Computed values

r2SCAN+rVV10 run on C8H14CdCl2N6O2 (#2) finished: cell volume per atom = 10 A^3/atom
DFT-r2SCAN run on LaRhPdAl2 (#129) finished: 450 nm reflectance = 47 %, 550 nm reflectance = 57 %, 633 nm reflectance = 57 %, 650 nm reflectance = 57 %
DFT-r2SCAN run on Na3Ce2YS6 (#12) finished: saturation magnetisation μ_0M_s = 0.080 T
r2SCAN+rVV10 run on LaAg(IO3)4 (#9) finished: average Bader volume per Ag atom = 18.8 Å3, average Bader volume per La atom = 17.8 Å3, average Bader volume per I atom = 16.8 Å3, average Bader volume per O atom = 15.1 Å3
r2SCAN+rVV10 run on C10H16CdN2O4S4 (P-1) finished: elastic tensor component C45 = -0.7 GPa, elastic tensor component C46 = -1.0 GPa, elastic tensor component C56 = 2.4 GPa
r2SCAN + spin-orbit coupling run on SbO(PO4) (#19) finished: r²SCAN bandgap including SOC = 3.50 eV
DFT-r2SCAN run on HfGeS (P4/nmm) finished: ε2 at 3 eV excluding the intraband (Drude) term = 12, ε2 at 5 eV excluding the intraband (Drude) term = 13
DFT-r2SCAN run on Ac2(CN2)NI (#65) finished: formation energy from the elements = -1.3 eV atom⁻¹